Simulation summary

Crystal & Space group & Case & Method & Result \\
\hline
TaAuNi2 & I4/mmm, #139 & - & MACE-MPA-0 (machine-learned potential) & bulk modulus 222 GPa \\
PbCdSn2Se4 & P2/m, #10 & - & PET-OMAD-S (machine-learned potential) & G_VRH 20.72 GPa; VRH-averaged elastic modulus E 55.18 GPa; Poisson's ratio (Hill) 0.332; polycrystalline P-wave velocity 3.426 km s⁻¹; speed of sound (shear waves, polycrystal) 1.719 km s⁻¹; Debye temperature from elastic wave velocities 194.2 K \\
Ca2PtAuP2 & P-6m2 & +4.5% biaxial strain in the (001) plane & r2SCAN & strain along the (001) plane normal -3.104 % \\
Mn2InGa & P4/mmm & on the lattice of Ti2InGa & HSE06 & computed band gap Eg 0.00 eV \\